{"formula": "CaNi3C4O12", "sg": "R32, no. 155", "case": "at 600 K", "xc": "r2SCAN+U", "4ph percentage of the scattering rate of heat-carrying modes": 37, "percentage contribution of tunneling to thermal conductivity": 41}
{"formula": "CaAlSiH", "sg": "P3m1", "case": "at 600 K", "xc": "r2SCAN", "4ph percentage of the scattering rate of heat-carrying modes": 28}
{"formula": "sodium bis(oxalato)borate", "sg": "Cmcm, no. 63", "case": "at 300 K", "xc": "r2SCAN", "4ph percentage of the scattering rate of heat-carrying modes": 16, "percentage contribution of tunneling to thermal conductivity": 15}
{"formula": "LiZn(CO3)(OH)", "sg": "Pmn2_1, no. 31", "case": "at 300 K", "xc": "r2SCAN", "4ph percentage of the scattering rate of heat-carrying modes": 15, "percentage contribution of tunneling to thermal conductivity": 3}